Task: estimate the r²SCAN with semicore states result for an O atom (bonded to 1 In and 3 Ga at 1.90 to 2.42 Å) in amorphous InGaZnO4 with a low mass density of 4.75 g cm⁻³ (defect-free, quenched sample 7) (remark: such values missed their lab check; a learned potential made the glass).
Answer: oxygen-17 quadrupolar coupling C_Q 3.35 MHz